Computed values

[RPBE] symmetric Σ29 (730) [001] tilt boundary in fcc rhodium (remark: not checked against measurements): separation work = 3.11 J m⁻²
[RPBE//rev-vdW-DF2] the reaction POF3* → PF2O* + F* on Ir(111): TS energy vs. gas-phase reactant = 0.96 eV
[HSE06 on r2SCAN geometries] low-density amorphous structure of InGaZnO4 at 4.75 grams per cubic centimetre, In atom (bonded to 5 O at 2.05 to 2.60 Å), non-defective cell, melt-quench realization 7 (remark: such values missed their lab check, which had only other elements; a learned potential made the glass): C_Q(¹¹⁵In) = -149 MHz
[r2SCAN on r2SCAN+rVV10 geometries] polar o-phase (Pca21) ZrO2 (001) film with 4 layers of metal ions and vacuum on both sides, polar axis along c, 2 × (O → 2 F) per face per 27 Å² cell, face polarity as cut (remark: not checked against measurements): E_rel of the parent crystal (reference: bulk monoclinic P21/c) = 50.0 meV per cation